Simulation summary

PBEsol predicts that cubic AgAuSn (space group F-43m, #216) has a lowest zone-center optical phonon frequency (negative if imaginary) of 110.9 cm⁻¹, an electron-phonon coupling parameter of 1.000 and an electronic mean free path ℓ at room temperature of 5.426 nm.
HSE06 gives Sc2YAl2N5 (space group R3m) a lattice constant a of 3.118 angstrom, a cell length c of 38.09 angstrom, a theoretical density of 4.705 g/cm3, an average nearest-neighbor distance of 2.181 angstrom, a distance from aluminum to the closest atom in its first coordination shell of 2.113 angstrom and a maximum first-shell bond length around aluminum of 2.139 angstrom.
r²SCAN predicts that Ga4GeSb2Te (space group I-42m) has a V/N of 27.7 Å^3/atom.
r2SCAN+rVV10 predicts that WTiMo2Te8 (space group Pmm2) (at 1.5 GPa) has a V/N of 25.0 Å^3/atom.
r²SCAN gives rhombohedral HgAsP (space group R3m, #160) an E_f of 0.04 eV atom⁻¹.
TM predicts that orthorhombic MgOsO4 (space group Pnc2, #30) has a V/N of 10.7 Å^3/atom.
PET-OMat-S (machine-learned potential) gives trigonal HgCd2Zn3Te6 (space group P3m1, #156) (remark: without LO-TO splitting) a highest-frequency Γ mode without LO–TO splitting of 178 cm⁻¹.
PET-OMat-S (machine-learned potential) gives rhombohedral ZnCdC2N4 (space group R-3m, #166) (superlattice with 1/1 periodicity) a G_H of 24.88 GPa, a Young's modulus (Voigt–Reuss–Hill average) of 68.66 GPa, an elastic stiffness c11 of 106.7 GPa, an elastic stiffness c12 of 68.88 GPa, an elastic stiffness c13 of 73.08 GPa and an elastic stiffness c33 of 288.9 GPa.
HSE06 predicts that Sr2BiSbO6 (space group R-3) (remark: without LO-TO splitting) has a highest-frequency Γ mode without LO–TO splitting of 700 cm⁻¹.
SevenNet-l3i5 (machine-learned potential) predicts that tetragonal Hf2TiN3 (space group I4/mmm, #139) has a V/N of 11.1 Å^3/atom.
rVV10 predicts that trigonal SrPbZn2O2S2 (space group P3m1, #156) has a lowest zone-center optical phonon frequency (negative if imaginary) of 42.59 cm⁻¹.
r²SCAN gives triclinic NaLa2TaS4O2 (space group P1, #1) an E_f of -2.39 eV atom⁻¹.